DFT results

Compound & Space group & System & Method & Result \\
\hline
monoclinic Sn$_{2}$PbBaS$_{4}$ & C2/m & - & PBEsol0 & calculated band gap E$_{g}$ 1.9 eV \\
tetragonal HfTi$_{2}$Sr$_{3}$O$_{9}$ & P4/mmm & - & MACE-MPA-0 (machine-learned potential) & wavenumber of the lowest-lying optical phonon at the Brillouin zone centre (negative if imaginary) -194.3 cm⁻¹ \\
cubic PtV$_{6}$Si & Pm-3 & (001) in-plane biaxial strain of -0.75% & PET-OMat-S (machine-learned potential) & strain energy per atom 1.904 meV/atom; average in-plane normal stress (+ tensile, − compressive) -3.134 GPa \\
hexagonal ordered Hf$_{0.5}$Zr$_{0.5}$ & P-6m2 & - & DFT (LDA) & wavenumber of the lowest-lying optical phonon at the Brillouin zone centre (negative if imaginary) 72.75 cm⁻¹ \\